Compound	Space group	Case	Method	Remark	Result
Ni$_{2}$Si	Pnma	nearest-neighbor C$_{\mathrm{i}}$–Va$_{\mathrm{Ni}}$ pair, V_Ni on 4c, nearest neighbor of the site Si at 2.32 Å	LAK + defect scattering theory	not checked against measurements	isotropic average of the dilute-limit defect resistivity per at.% 25.2 μΩ cm per at.%
hydroxylated monoclinic ZrO$_{2}$(-111) surface (4.5 bridging OH/nm²)	-	surface Zr atom (bonded to 8 O; 1.9 Å below the adsorbate-free surface's top heavy atom) beside intact adsorbed BCl3, surface concentration Γ = 0.75 nm⁻²	r2SCAN on r2SCAN+rVV10 geometries	a bond of the surface opens	net Bader charge of the zirconium atom in the ground state 2.67 e; Bader charge on core-ionised Zr, counting the hole's positive charge 2.71 e
the reactant complex of the gas-phase ligand exchange Cu(P(CH3)3)(acac) + Si2H6 → CuH(P(CH3)3) + CH3C(O)CHC(CH3)OSiH2SiH3	-	singlet; acac: acetylacetonate	ωB97X-D3(BJ)	-	ΔS(298 K, 1 bar) relative to separated reactants -167.7 J/(mol K); net charge of the first reactant fragment from Hirshfeld population analysis 0.12 e
α-cristobalite SiO$_{2}$ (101) slab, NH$_{2}$ coverage 4.9 nm⁻²	-	etch step (*O)2Si(OH)2 + H2O(g) + H2O(g) → (*O)Si(OH)3 + *OH + H2O(g) (H2O breaking the Si-O back bond, with a second H2O as the proton's relay; once the site has reacted with 1 H2O), computational cell spanning 1.63 nm² in the surface plane	r2SCAN+rVV10	the surface is metastable, as it has a lower form	vacuum-referenced highest occupied eigenvalue of the slab prior to the step -6.30 eV; pre-reaction lowest unoccupied energy level of the slab with respect to vacuum -0.76 eV; change Δp in the outward component of the cell's electric dipole moment from the starting surface to the activated complex 0.26 e Å
(2×2)-O_hcp/Ru(0001) at θ_O = 0.25	-	surface Ru atom (bonded to O and 9 Ru, and to N of the adsorbate; 1.0 Å below the adsorbate-free surface's top heavy atom; one of 2 alike) beside intact adsorbed Mo(NtBu)2(NMe2)2, surface concentration Γ = 0.57 nm⁻²	r2SCAN+rVV10	-	Ru–O bond length 2.03 Å; d$_{min}$(Ru–Ru) 2.52 Å; maximum bond distance r$_{max}$(Ru–Ru) 2.88 Å; Ru–N(ads) bond length 2.24 Å
SiHCl$_{3}$ adsorbed on Si-terminated IrSi(011) (b < a < c) precovered with 5.1 F nm⁻²	-	1.57 nm² of surface per periodic cell	rev-vdW-DF2	-	length of the longest Cl-Si bond within the adsorbed species 2.04 Å; Si–H bond length in the adsorbate 1.54 Å
one Cl atom on free-standing monolayer 1H-WS$_{2}$ with two S vacancies, one in each face and as close as they can be	-	-	HSE06-D3(BJ) on r2SCAN+rVV10 geometries	r2SCAN+rVV10 missed the one such barrier measured; bonds of the sheet break open; the atom probably desorbs more easily than it passes; partly strain, at r2SCAN+rVV10's lattice constant	through-sheet diffusion barrier measured from the landing position 3.78 eV
Al(C2H5)2F adsorbed on Al-terminated NiAl(100)	-	-	r2SCAN+rVV10//rev-vdW-DF2	the same calculation in rev-vdW-DF2 missed its lab check on binding energies; some starts fell apart, so it may be short-lived	harmonic Gibbs free energy of adsorption at 10 Pa and 200 °C -1.00 eV; harmonic Gibbs free energy of adsorption at 10 Pa and 300 °C -0.71 eV; harmonic Gibbs free energy of adsorption at 10 Pa and 400 °C -0.43 eV